When orthorhombic Ni₆P in Cmcm is calculated with DFT-PBE, the density is 8.27 g/cm3, the energy above the convex hull of competing phases is 41 meV atom⁻¹, the crystal binding energy relative to isolated atoms is 4.79 eV per atom and the density of states at the Fermi energy is 0.96 per eV per atom. We ran DFT (r2SCAN) on triclinic Na₂MnF₄ in P1 and found that its density is 3.25 g/cm3, its energy above the convex hull of competing phases is 30 meV atom⁻¹ and its crystal binding energy relative to isolated atoms is 4.18 eV per atom. When monoclinic FeGaAl₁₁ in Cm is calculated with DFT-PBE, the density is 3.37 g/cm3, the energy above the convex hull of competing phases is 21 meV atom⁻¹, the crystal binding energy relative to isolated atoms is 3.57 eV per atom and the density of states at the Fermi energy is 0.32 per eV per atom. We ran DFT (r2SCAN) on trigonal Ba₇Rh₁₃ in P3̄m1 and found that its density is 8.95 g/cm3, its crystal binding energy relative to isolated atoms is 4.34 eV per atom and its density of states at the Fermi energy is 0.91 per eV per atom.